{"formula": "PdNi2Al intermetallic", "sg": "P4/mmm, tetragonal", "xc": "HSE12", "remark": "doubtful: the cell isn't fully relaxed", "theoretical band gap [eV]": 0.00}
{"formula": "rock-salt CsF", "sg": "Fm-3m, cubic", "xc": "r2SCAN+SOC", "theoretical smallest direct gap [eV]": 6.178}
{"formula": "chromium iron iridium nitride Cr5FeIr2N2", "sg": "I4/mmm, tetragonal", "xc": "PBEsol", "remark": "doubtful: two programs disagree under PBEsol", "density of states within about 0.4 eV of the Fermi level [states/eV per atom]": 1.085, "largest spin moment on one atom [μB]": 0.759, "energy of mixing from Cr3IrN and Fe3IrN in the Pm-3m structure [meV/atom]": -11.21}
{"formula": "MgMoAu2 intermetallic", "sg": "P4/mmm, tetragonal", "xc": "HSE06", "mean Fermi velocity [10⁵ m/s]": 8.306}
{"formula": "strontium lutetium zinc silicide SrLuZn2Si2", "sg": "P-3m1, trigonal", "xc": "PBEsol", "resistivity times mean free path, ρλ (in the basal plane) [10⁻¹⁶ Ω m²]": 14.69, "resistivity times mean free path, ρλ (along c) [10⁻¹⁶ Ω m²]": 53.46, "Poisson's ratio (Hill average)": 0.235, "longitudinal speed of sound in a polycrystal [km/s]": 4.675, "transverse speed of sound in a polycrystal [km/s]": 2.752, "elastic Debye temperature [K]": 332.3}
{"formula": "silver copper indium telluride AgCuIn2Te4", "sg": "I-4, tetragonal", "case": "under 4 GPa pressure", "xc": "PET-MAD-S 1.6 (machine-learned potential)", "remark": "without LO-TO splitting", "highest zone-center phonon [cm⁻¹]": 197}
{"formula": "strontium gold silicide SrAuSi", "sg": "P-6m2, hexagonal", "xc": "HSEsol", "bulk modulus [GPa]": 69}
{"formula": "Mg2Cd4TeSSe4", "sg": "C2/m, monoclinic", "case": "(001) biaxial strain, ε = -1.5%", "xc": "SevenNet-l3i5 (machine-learned potential)", "lowest optical phonon at the zone centre (negative if imaginary) [cm⁻¹]": 39.87}
{"formula": "CuAsTe", "sg": "P-3m1, trigonal", "xc": "LDA", "lowest optical phonon at the zone centre (negative if imaginary) [cm⁻¹]": 37.93}
{"formula": "RhPdAs", "sg": "F-43m", "xc": "PBEsol", "bulk modulus [GPa]": 188}
{"formula": "RbHS", "sg": "Cmcm, orthorhombic", "case": "under 4.5 GPa pressure", "xc": "M06-SX", "theoretical smallest direct gap [eV]": 4.581}
{"formula": "ordered Ba0.5Sr0.5LaAg4", "sg": "Immm, orthorhombic", "xc": "WC", "remark": "doubtful: it includes the strain energy of another functional's geometry", "formation energy [eV per atom]": -0.22}